When Sb diffusion via vacancies in TiSi₂ in Cmcm, no. 63 (on the Si site, paired with a V_Si, axes a < c < b, rich limits from the pure elements or spontaneous vacancy formation, competing phases ignored) is calculated with r2SCAN (remark: this method missed its lab check; diffusion in real samples may be far faster), the Q with thermal equilibrium vacancies (Ti-rich limit) is 0.50 eV and the Q with thermal equilibrium vacancies (Si-rich limit) is 1.21 eV.

When an In atom (neighbours O at 2.09, 2.10, 2.14, 2.16 and 2.18 Å; nearest metal Zn at 2.96 Å; 2.33 Å from the defect) at an O vacancy (charge +2; the missing O was bonded to 3 In; nearest metals In at 2.3 Å, In at 2.4 Å, In at 2.5 Å, Zn at 3.2 Å and In at 3.4 Å) in amorphous In-Ga-Zn-O (In:Ga:Zn = 2:1:2) is calculated with LAK on r2SCAN geometries (remark: such values missed their lab check, which had only other elements; a learned potential made the glass; includes a lasting rearrangement of the glass; the sign means little, as η is near 1), the ¹¹⁵In C_Q is 260 MHz and the ηQ is 0.91.